Calculated properties

Cu(111) on SrF2(111) (fluorite structure)
functional: r2SCAN+rVV10
spacing: 2.42 Å

Rh(001)/MoN-terminated MoN(11−20) stack
functional: r2SCAN+rVV10
work of separation: 4.34 J/m²
work of adhesion (at most twice the metal's surface energy): 4.34 J/m²
contact angle: 65.8 degrees
spacing: 1.91 Å

CsSO3F (cesium fluorosulfate) [P2_1/c]
functional: r2SCAN+rVV10
bulk modulus: 21 GPa

2D heterostructure BN/WSe2
functional: r2SCAN+rVV10 with HSE06 band edges
remark: this method failed a lab check: barrier for holes
hole barrier from the lower sheet into the upper: 1.48 eV

Fm-3m Ag(100) on a Cmc2_1 Mg2PN3(100) substrate
functional: r2SCAN+rVV10 with HSE06 band edges
remark: this method failed a lab check: a barrier's change between two metals on one substrate
electron barrier: 3.52 eV
hole barrier: 1.63 eV

P63/mmc Re(0001) on P6/mmm YB2(10-11)
functional: r2SCAN+rVV10
work of separation: 3.94 J/m²
shortest distance across: 2.18 Å
contact potential: 1.77 eV

bilayer of MgGa2Se4
functional: r2SCAN+rVV10
remark: this method failed a lab check: work of separation
work of separation: 0.249 J/m²

film of F-43m GaN(110) on P2_12_12_1 GeF2(011)
functional: r2SCAN+rVV10
work of separation: 1.35 J/m²
shortest distance across: 1.87 Å
interface dipole: -1.34 eV

film of Pnma Pt3Ge2(001) on Pmn2_1 Cu3AsS4(010)
functional: r2SCAN+rVV10
remark: this method failed a lab check: work of separation
work of separation: 0.924 J/m²

Immm Sr2PdO3(101)/C2/m Gd3BiO3(001) heterojunction
functional: r2SCAN+rVV10 with HSE06 band edges
remark: 4f levels left out
valence offset (film less substrate): -2.52 eV
conduction offset (film less substrate): -1.11 eV

film of Cmcm HfGe2(010) on Fm-3m TiC(100)
functional: r2SCAN+rVV10
work of separation: 2.56 J/m²
shortest distance across: 1.99 Å
contact potential: -0.841 eV

P-6m2 WN(10-12) on a Fd-3m Ge(100) substrate
functional: r2SCAN+rVV10 with HSE06 band edges
remark: this method failed a lab check: a barrier's change between two metals on one substrate
electron barrier: 0.511 eV
hole barrier: 0.160 eV

film of Im-3m Na(100) on I4/mmm ZrAl3(001)
functional: r2SCAN+rVV10
work of separation: 1.03 J/m²
shortest distance across: 2.98 Å
contact potential: -1.57 eV

Fm-3m NaH(100)/F-43m GaAs(110) heterojunction
functional: r2SCAN+rVV10 with HSE06 band edges
valence offset (film less substrate): -1.95 eV
conduction offset (film less substrate): 1.64 eV

I41/amd Sn(100) on I4/mcm KInTe2(100)
functional: r2SCAN+rVV10 with HSE06 band edges
remark: this method failed a lab check: a barrier's change between two metals on one substrate
electron barrier: 0.0909 eV
hole barrier: 1.52 eV

P63/mmc Ho(0001) on Fm-3m Th(111)
functional: r2SCAN+rVV10
work of separation: 2.49 J/m²
shortest distance across: 3.51 Å
contact potential: -0.173 eV

I4/mmm Ba4Sb2O(101)/I-42d CuGaS2(103) heterojunction
functional: r2SCAN+rVV10 with HSE06 band edges
valence offset (film less substrate): 0.907 eV
conduction offset (film less substrate): -0.320 eV

P4/nmm PbBrF(001)/P6_3/mmc InSe(0001) heterojunction
functional: r2SCAN+rVV10 with HSE06 band edges
valence offset (film less substrate): -1.94 eV
conduction offset (film less substrate): 0.204 eV

HfW on top of amorphous Al2O3
functional: r2SCAN
remark: a learned potential made the glass
work function of the parted electrode: 3.50 eV
unrelaxed work of separation: 3.59 J/m²

film of I4/mmm In(110) on Pm-3m TmTl(100), coincidence cell 2
functional: r2SCAN+rVV10
work of separation: 2.28 J/m²
shortest distance across: 3.14 Å
contact potential: 0.617 eV

Pbca ZnSb(010) on Pm-3m BaSnO3(100)
functional: r2SCAN+rVV10
work of separation: 1.15 J/m²
shortest distance across: 2.01 Å
interface dipole: 0.859 eV

film of P4/mbm Nb3B2(100) on P6_3/mmc BN(0001)
functional: r2SCAN+rVV10
remark: this method failed a lab check: work of separation
work of separation: 0.624 J/m²

2D heterostructure WSi2N4/HfSe3
functional: r2SCAN+rVV10
binding energy: 18.5 meV/Å²
spacing: 3.42 Å
interface dipole: -0.0858 eV

amorphous SiO2–HfO2 dielectric stack incorporating a layer of Ta–Nd–O with cation fractions of 75% Ta and 25% Nd
functional: r2SCAN
remark: a learned potential made the glass
threshold shift: -0.137 V
added thickness: 3.15 Å
energy per cation from its crystalline oxide: -0.027 eV